Computed values

gas-phase reaction MoCl4(OH) → MoCl3(OH) + Cl by ωB97M-V//PBE0-D3(BJ) -> bond dissociation enthalpy at 298 K 201.0 kJ/mol, reaction Gibbs energy, ΔrG, at T = 298 K and p = 1 bar 159 kJ/mol, reaction Gibbs energy, ΔrG, at T = 500 K and p = 1 bar 130 kJ/mol, reaction Gibbs energy, ΔrG, at T = 700 K and p = 1 bar 101 kJ/mol
gaseous HfI, name: hafnium monoiodide by ωB97M-V without VV10//ωB97X-D3(BJ) -> magnitude of the dipole moment 1.82 D
baddeleyite-type HfO2, pair made of substitutional S on the O site and interstitial O (S(O)–O(i)), net charge -2, at the O lattice position having 3 Hf atoms 2.04 to 2.14 Å away by r2SCAN meta-GGA (remark: such values missed their lab check) -> O 1s binding energy shift relative to defect-free bulk in the initial-state approximation (single atom 1.4 Å from the defect centre) -1.22 eV, O 1s binding energy shift relative to defect-free bulk in the initial-state approximation (single atom 2.5 Å from the defect centre) -0.61 eV, O 1s binding energy shift relative to defect-free bulk in the initial-state approximation (single atom 2.7 Å from the defect centre) -0.31 eV, O 1s binding energy shift relative to defect-free bulk in the initial-state approximation (single atom 2.8 Å from the defect centre) -0.26 eV, O 1s binding energy shift relative to defect-free bulk in the initial-state approximation (single atom 3.1 Å from the defect centre) -0.63 eV, O 1s binding energy shift relative to defect-free bulk in the initial-state approximation (single atom 3.2 Å from the defect centre) -0.75 eV
zinc-blende-type AlN alloyed with In at a cation fraction of 50%, zero pressure, one Al24In24N48 SQS by r2SCAN+rVV10 -> cell volume divided by the number of cation sites 25.41 Å3